amorphous InGaO_x (In/Ga = 3/1), O atom (bonded to 4 In; 3.75 Å from the defect) at an O vacancy (charge +2; the missing O was bonded to 3 In; nearest metals In at 2.2 Å, In at 2.3 Å, In at 2.4 Å, Ga at 3.6 Å and Ga at 3.8 Å) by HSE06 on r2SCAN geometries (remark: such values missed their lab check; a learned potential made the glass; includes a lasting rearrangement of the glass) → nuclear quadrupole coupling constant C_Q of ¹⁷O 2.69 MHz
wurtzite CdS (space group P63mc), Er on Cd's site by DD-RSH-CAM (remark: this method missed its lab check) → highest stable charge state 1 e, q_min (lowest stable charge state) 0.00 e
aqueous Si–N bond cleavage in Si(NHSiH3)2F-NHSiH3 (Si3N4 cluster model) by H2O with the assistance of HF, 3 further explicit waters, etchant at 1 mol/L, associative path by ωB97M-V/C-PCM//B3LYP-D4 (remark: this method missed its lab check; another of the molecules may react from a side branch more easily; ωB97M-V's Si-N barriers are far below those from measured etch rates) → free energy of activation ΔG_act (25 °C, max. rise from reactants or any prior minimum) 68.9 kJ mol⁻¹
OH-terminated α-cristobalite SiO2(101) with 4.9 OH nm⁻² as single silanols, reaction O-H* + ZrCp(NMe2)3 → O-Zr(NMe2)3* + CpH (first ligand exchange), 1.63 nm² cell by HSE06-D3(BJ)//r2SCAN+rVV10 (remark: r2SCAN+rVV10 missed its lab check on barriers; a barrierless path may exist; a higher saddle may lie on the way; includes a rearrangement after desorption) → overall energy barrier including desorption (largest rise from any state to a subsequent one) 0.94 eV
clean Si(001)-2x1, rebonded SB-stepped, reaction C2H2(g) → C2H2* (addition to dangling bonds; one C atom bonds to each site) at two neighbouring rebonded atoms at a step's foot (bare Si and bare Si), 4.73 nm² cell by rev-vdW-DF2//r2SCAN+rVV10 (remark: not checked against measurements; a structure isn't fully relaxed; its electronic state is in doubt; the steps were kept buckled, though a level form with spins is lower in some methods; the surface has already gained unpaired spins) → adsorption energy before reaction (negative if bound) -2.81 eV
hexagonal tantalum nitride (space group No. 189), He in an interstitial position (He_{i}), most stable site, He next to 4 Ta and 6 N by DFT (r2SCAN) → QTAIM atomic charge q(He) -0.10 e, He Bader volume 3.8 Å3
amorphous InZnO_x (In/Zn = 1/5), O atom (neighbours Zn at 1.93 Å (which has 4 O), Zn at 1.97 Å (4 O), Zn at 2.03 Å (4 O), In at 2.14 Å (5 O); 2.63 Å from the defect) at interstitial H (charge -1; as H on metal; nearest metals In at 1.8 Å, Zn at 1.8 Å, Zn at 2.8 Å, Zn at 2.9 Å and Zn at 3.0 Å) by HSE06 ΔSCF on r2SCAN geometries (remark: not checked against measurements; a learned potential made the glass; usually not the lowest form at this charge; without the cell's charged background, about 0.2 eV higher per unit of positive charge) → core-electron binding energy shift ΔCEBE of O 1s from the O mean in the defect-free film -0.24 eV
amorphous GaZnO_x (Ga/Zn = 1/5), O atom (bonded to 1 Ga and 3 Zn; 2.92 Å from the defect) at interstitial H (charge +1; as a hydroxyl; nearest metals Ga at 2.4 Å, Zn at 2.4 Å, Zn at 2.5 Å, Ga at 2.6 Å and Zn at 2.7 Å) by DFT (r2SCAN) (remark: not checked against measurements; a learned potential made the glass; without the cell's charged background, about 0.2 eV higher per unit of positive charge; with the core hole its sign may differ) → initial-state O 1s core-level shift (CLS) from the mean O binding energy in the defect-free film 0.41 eV, initial-state contribution to the O 1s binding energy shift, referenced to the same atom with no defect present 0.06 eV
amorphous InGaZnO4 (cooled at 3 K/ps), Zn atom (bonded to 5 O; 3.16 Å from the defect) at interstitial H (charge +1; as a hydroxyl; nearest metals Ga at 2.4 Å, Zn at 2.5 Å, In at 2.6 Å, In at 3.1 Å and Zn at 3.1 Å) by LAK on r2SCAN geometries (remark: such values missed their lab check; a learned potential made the glass) → electric quadrupole interaction constant C_Q(⁶⁷Zn) -33.2 MHz
monoclinic zirconia (space group No. 14), C-N pair (C_{O}–N_{O}), charge +2, at a 3-fold site of O, C1 symmetry, atom: the defect's N, with 1 C and 3 Zr as neighbours by DFT (r2SCAN) → on-site force constant along the stiffest axis (all other atoms fixed) 73.8 eV/Å², second-largest eigenvalue of the single-atom Hessian (all other atoms frozen) 8.04 eV/Å², on-site force constant along the softest direction (all other atoms fixed) 6.77 eV/Å²
cubic platinum dialuminide (space group No. 225), fluorite-type structure, in compression along [100], other stresses relaxed by DFT (r2SCAN) (remark: past the first instability in r2SCAN) → compressive true stress σ_true at 24% compressive strain 65.1 GPa, compressive true stress σ_true at 26% compressive strain 78.6 GPa, compressive true stress σ_true at 28% compressive strain 94.1 GPa, compressive true stress σ_true at 30% compressive strain 111.2 GPa
orthorhombic disilicon dinitride oxide (space group No. 36), Al-vacancy pair (Al_{Si}–v_{O}), in its lowest form at each charge by hybrid DFT (HSE06) (remark: not checked against measurements) → thermodynamic transition level ε(+1/-1) relative to the valence band maximum at a hydrostatic volumetric strain of -1.5% 2.076 eV, thermodynamic transition level ε(+1/-1) relative to the valence band maximum at a hydrostatic volumetric strain of +1.5% 2.176 eV, defect level E(+1/-1) − E_v, (001) biaxial strain of -2% 2.070 eV, defect level E(+1/-1) − E_v, (001) biaxial strain of +2% 2.316 eV, defect level E(+1/-1) − E_v, uniaxially stressed along [100] to -1% strain 2.115 eV, defect level E(+1/-1) − E_v, uniaxially stressed along [100] to +1% strain 2.126 eV
third transition state in the aqueous cleavage of the Si-O bond of Si(OH)F2-OH by H3PO4 with H3O⁺, 3 further explicit waters, etchant at 1 mol/L, its parts already together, associative path; at this point: Si-O breaks by ωB97M-V/SMD//B3LYP-D4 → bond order (Wiberg) of the Si–O linkage to the departing fragment 0.20, charge of the central Si in Knizia's intrinsic atomic orbital scheme 2.04 e, IAO charge on the leaving O -0.74 e
CHCHCHCHCH* fragmentation step giving CHCHCH* + C2H2* on a CoSi2(110) slab with an Co/Si mixed termination by harmonic transition-state theory on r2SCAN+rVV10//rev-vdW-DF2 (remark: the same calculation in rev-vdW-DF2 missed its lab check on barriers) → log10(k_1/s⁻¹), forward step, T = 200 °C 5.3, log10(k_1/s⁻¹), forward step, T = 300 °C 6.6, log10(k_1/s⁻¹), forward step, T = 400 °C 7.5, log10 of the backward rate constant in site⁻¹ s⁻¹ at 300 °C and unit coverages -4.2
clean MgO(100) slab, reaction MgCl2(PEt3)* + 2 H* (on O) → Mg vacancy holding 2 H + MgCl2(PEt3)(g) at a top Mg atom (originally bonded to 5 O), 1.41 nm² cell by r2SCAN+rVV10 (remark: not checked against measurements; a state may be metastable) → energy required for desorption of the etch product 3.12 eV
HfO2 (space group Pca21), La on Hf's site, charge +2, spin 3/2, about C1 symmetry, nucleus: O with 1 O at 2.08 Å, 2 Hf at 2.09 to 2.11 Å and 1 La at 2.31 Å, 5.19 Å from the atom with the most spin by hybrid DFT (HSE06) (remark: a lower, rearranged state exists; the ground state is unsure; the defect's images may have set the spin's place; the electron may be partly the host's own) → atomic p spin population ρ_p (PAW sphere) 0.458 electrons
H-terminated Ge(001)-(2×1) except at the reaction site, reaction Si2H6(g) → SiH3* + SiH3* (dissociative adsorption; SiH3 goes to the Ge atom and SiH3 to the Ga atom) at the two atoms of one dimer (bare Ge and bare Ga), 2.56 nm² cell by transition-state theory on HSE06-D3(BJ)//r2SCAN+rVV10 with a ωB97M-V cluster correction (remark: r2SCAN+rVV10 missed its lab check on barriers) → log10 r (r in s⁻¹ per free site), from the gas phase at 1 Torr and 300 °C -0.8, log10 r (r in s⁻¹ per free site), from the gas phase at 1 Torr and 400 °C -0.3, log10 r (r in s⁻¹ per free site), from the gas phase at 1 Torr and 500 °C 0.0, log10(k/s⁻¹) from the adsorbed state at 300 °C 5.7, log10(k/s⁻¹) from the adsorbed state at 400 °C 6.7, log10(k/s⁻¹) from the adsorbed state at 500 °C 7.5
amorphous Ga-Zn oxide (Ga:Zn = 2:1), O atom (bonded to 2 Ga and 2 Zn; 2.82 Å from the defect) at an O vacancy (charge +2; the missing O was bonded to 2 Ga and 1 Zn; nearest metals Zn at 2.4 Å, Ga at 2.5 Å, Ga at 2.8 Å, Ga at 2.9 Å and Zn at 3.3 Å) by HSE06 on r2SCAN geometries (remark: such values missed their lab check; a learned potential made the glass) → nuclear quadrupole coupling constant C_Q of ¹⁷O -2.37 MHz
an As vacancy near the interface of Al2O3 on Ga-terminated GaAs(001), 7.6 Å into the GaAs from interface 1, the upper cation-terminated (001) face of GaAs against Al2O3, at a site bonded to 4 Ga by hybrid DFT (HSE06) (remark: one site in one model; one charge is only metastable; this method missed its lab check) → vertical transition level relative to the valence band maximum of GaAs, q = +2 → +1 0.38 eV, E_relax after vertical transition (+2 → +1) 0.70 eV, offset ΔQ of the potential energy minima in the configuration coordinate diagram, +2/+1 10.3 amu^½ Å
bare rutile TiO2(110), N atom (in H3N2; bonded to 2 H and N, and to Ti of the surface) of the adsorbed product of the step N2H4 → NHNH2* + H* (N2H4 dissociates at a bond to H), coverage 0.87 per nm² by PBEsol ΔSCF on r2SCAN+rVV10 geometries (remark: the product may have lower forms) → N 1s binding energy (referenced to the vacuum level of the adsorbate-free surface, calibrated to one measured line) 406.38 eV
protonolysis reaction YCl3 + HN(CH3)2 → Y(N(CH3)2)Cl2 + HCl in the gas phase by ωB97X-D3(BJ) → length of the reacting Y–Cl bond in the first reactant 2.43 Å, Mayer bond index for the Y-Cl bond that reacts in the first reactant 1.02, first reactant's Hirshfeld charge on yttrium 0.87 e, length of the reacting H–N bond in the second reactant 1.01 Å, MBO(H–N) for the reacting bond in the second reactant 0.98
amorphous InZnO_x (In/Zn = 5/1), In atom (neighbours O at 2.07, 2.13, 2.18 and 2.19 Å; H at 1.86 Å; nearest metal In at 3.18 Å; 1.86 Å from the defect) at an O vacancy holding two H (charge +2; as one H on metal and a hydroxyl; the missing O was bonded to 3 In; nearest metals In at 2.0 Å, In at 2.1 Å, In at 2.3 Å, Zn at 3.4 Å and In at 3.6 Å) by HSE06 ΔSCF on r2SCAN geometries (remark: not checked against measurements; a learned potential made the glass; without the cell's charged background, about 0.2 eV higher per unit of positive charge) → core-electron binding energy shift ΔCEBE of In 3d from the In mean in the defect-free film 0.56 eV
rutile MgF2 (space group P42/mnm), interstitial Pt, with the pure elements as reservoirs by r2SCAN with HSE06 band edges (remark: a lower state may be missing; not checked against measurements) → ΔH_f (E_F = E_VBM + E_g/2) 6.86 eV, favored charge state for the Fermi level at the gap center 1 e
selenium-for-sulfur substitution paired with a neighbouring sulfur vacancy within the same sulfur sublayer of free-standing 1L 2H-WS2 by rev-vdW-DF2 (remark: a lower bound, as the guest's own compounds aren't counted; not checked against measurements) → E_form (neutral, W-rich, solid Se reservoir) 0.94 eV, E_form (neutral, S-rich, solid Se reservoir) 3.43 eV